Calculated properties

Q: What does DFT (r2SCAN) give for a (111) slab of indium metal (about 9 Å thick, with Sn for the outermost In) (remark: doubtful)?
A: The density of states at the Fermi level is 0.569 states/eV per atom.

Q: What does PBE+D3(BJ) give for a (112̄0) slab of ordered Mg₀.₂₅Zn₀.₇₅O (P3m1) (8.1 Å film)?
A: The ionization potential is 5.58 eV.

Task: estimate the DFT (PBEsol) result for the (11-20) surface of CoPt2NiSi2 (R3m) (7.7 Å film).
Answer: surface energy 2.15 J/m2

Task: estimate the DFT (PBE) result for a (112̄0) slab of 2H-carborundum (6.2 Å film, hydrogen-capped).
Answer: ionization potential 5.28 eV

Q: What does DFT (PBEsol) give for Al3SbAs2 (Cmc21) (remark: doubtful)?
A: The electron effective mass is 0.30 m_e.

Task: estimate the MACE-MPA-0 (machine-learned potential) result for Pb₃STe₂ (I4/mmm).
Answer: bulk modulus 38 GPa

Q: What does PBE+rVV10L give for the (010) surface of ZrTiSi4 (Pmmn) (3.6 Å film) (remark: doubtful: it includes the strain energy of another functional's geometry)?
A: The surface energy is 1.76 J/m2.

Q: What does AM05 give for a (001) slab of titanium(III) nitride (8.5 Å film)?
A: The work function is 2.68 eV.
In the lab, TiN (Fm-3m) shows a work function of 3.75 eV.

Q: What does AM05 give for a sheet of Bi2Te3?
A: The ionization potential is 5.29 eV.

Q: What does DFT (PBEsol) give for a (112̄0) slab of AsP (about 9 Å thick, with Sb for the outermost As)?
A: The work function is 4.42 eV.

Task: estimate the BLYP result for a (010) slab of ferroelectric sodium nitrite (5.4 Å film) (remark: doubtful: it includes the strain energy of another functional's geometry).
Answer: surface energy 0.35 J/m2

Q: What does HSE06@PBE give for tin monocarbide (I4̄m2) (under -1.5% of biaxial strain in the (001) plane)?
A: The theoretical widest gap near the Fermi level is 1.620 eV and the theoretical gap between filled and empty levels is 1.620 eV.

Q: What does PET-OMAD-S (machine-learned potential) give for a 2D sheet of tantalum tungsten sulfide (TaWS₄)?
A: The mean in-plane Young's modulus of the sheet is 101.5 N/m.

Q: What does DFT (PBEsol) give for a (112̄0) slab of lanthanum lutetium oxide (P3m1) (7.5 Å film)?
A: The surface energy is 1.12 J/m2.

Q: What does SCAN give for V_Ni⁰ in ruthenium nickel silicide (RuNiSi₄) (P4/mmm) (24-atom cell, from the pure elements) (remark: doubtful: it includes the strain energy of another functional's geometry)?
A: The formation energy is 2.72 eV.

Q: What does SevenNet-0 (machine-learned potential) give for Br_S in PtSSe (C2/m) (1 in 12) (remark: doubtful: it includes the strain energy of another functional's geometry)?
A: The substitution energy is 0.08 eV.

Task: estimate the DFT (PBEsol) result for lanthanum lutetium yttrium oxide (LaLuY₂O₆) (Pm).
Answer: mean distance from La to its 7 nearest neighbours 2.472 Å and mean distance from Lu to its 7 nearest neighbours 2.331 Å

Q: What does GFN1-xTB (tight binding) give for ordered Sn₀.₂₅Si₀.₇₅ (P3m1)?
A: The volume is 24.1 Å³/atom.

Q: What does HSE06@PBE give for ordered Hf₀.₅Zr₀.₅O₂ (I4₁/a)?
A: The theoretical band gap is 6.28 eV.

Q: What does DFT (PBE) give for sodium copper zinc hydride (NaCuZn₂H₆) (Fm3̄m)?
A: The formation energy is 0.33 eV/atom.

Q: What does DFT (PBEsol) give for a (112̄0) slab of NiCuAl₃ intermetallic (P3̄m1) (8.1 Å film)?
A: The surface energy is 1.54 J/m2.

Task: estimate the DFT-LDA result for a 2D sheet of MnOF (Pnma) (2 layers).
Answer: magnetic moment 1.33 μB/atom

Task: estimate the DFT (PBEsol) result for Ga_Cd in cadmium metastannate (R32) (1 in 6).
Answer: substitution energy -0.90 eV

Q: What does vdW-DF-cx give for a (112̄0) slab of ordered TiSe₀.₅S₀.₅ (P6̄m2) (11.5 Å film)?
A: The work function is 3.57 eV.